First-principles data

Calculations on a 2D slab of niobium sulfide (NbS2) with GGA-PBEsol yield a density of states within about 0.4 eV of the Fermi energy of 0.499 states/eV per atom. With vdW-DF3-opt2, we obtain for the (010) surface of Sc2Ru3Al (space group Cmmm) (19.7 Å film) a surface formation energy of 2.16 J/m^2. Calculations on the (010) surface of CaAg2ZnF8 (space group C2/m) (10.3 Å film) with HSE yield a calculated band-gap energy of 0.00 eV. Calculations on a neutral S vacancy defect (6-fold site) in a sheet of Sb2STe2 (40 atoms per supercell) with LDA (remark: doubtful: the cells may differ in a second way, such as a distortion that only some of them made, so their differences needn't come from the stated change) yield an E_vac − E_CBM of 4.70 eV. Calculations on the neutral C interstitial in B2 InY (space group Pm-3m) (32 atoms per supercell) with HSE yield a density of states within about 0.4 eV of the Fermi energy of 0.422 states/eV per atom. With HSE, we obtain for the (010) surface of MgCdSe2 (space group Cm) (4.3 Å film) a calculated band-gap energy of 3.37 eV. Calculations on a (11-20)-oriented surface of rhombohedral bismuth gallium oxide (BiGaO3) (space group R-3) (7.8-Å-thick slab) with r²SCAN yield an E_vac − E_CBM of 3.07 eV. With GGA-PBEsol, we obtain for a neutral Al vacancy (site 2 of 2) in Ir5GaAl4 (space group P4/mmm) (40-atom cell) a density of states within about 0.4 eV of the Fermi energy of 0.169 states/eV per atom. Calculations on the neutral Cu interstitial in monoclinic Pb7S5SeTe (space group Cm) (supercell size: 42 atoms, reference: pure elements) with MACE-MPA-0 (machine-learned potential) yield a formation energy E_f of 0.66 eV. Calculations on cubic Zr-Ru-Ni-In compound ZrRuNiIn (space group F-43m) with r²SCAN yield a cell volume per atom of 16.2 Å³ per atom. With GGA-PBEsol, we obtain for monoclinic AuCsTe2Se (space group C2/c) a calculated largest Eg near the Fermi energy of 0.361 eV and a calculated energy separation between the highest filled and lowest empty states of 0.361 eV. Calculations on a (10-10)-oriented surface of hexagonal Sc-Ag-Zn compound ScAg3Zn2 (space group P6_3/mmc) (11.6-Å-thick slab) with SevenNet-0 (machine-learned potential) yield a surface formation energy of 1.04 J/m^2. Calculations on a (10-11)-oriented surface of rhombohedral calcium sulfide (Ca4S3) (space group R-3m) (6.8-Å-thick slab) with PET-OMat-S (machine-learned potential) yield a surface formation energy of 0.80 J/m^2. Calculations on Na3LiPo4Se4S4 (space group C222) with GGA-PBEsol yield a density of states within about 0.4 eV of the Fermi energy of 0.234 states/eV per atom and a formation energy referenced to the I-4m2 phases of NaPoSeS and LiPoSeS of 2.727 meV/atom. Calculations on a neutral H interstitial in RbO8 (space group P4/mmm) (36-atom cell, O-rich) with r2SCAN+D4 (remark: doubtful: a missing or small moment may come from starting with too little spin, or none) yield a formation energy E_f of 2.69 eV. With r²SCAN, we obtain for HfZrSe4 (space group P2/m) (remark: doubtful: it includes the strain energy of another functional's geometry) a formation energy referenced to the R-3m phases of ZrSe2 and HfSe2 of 0.768 meV/atom.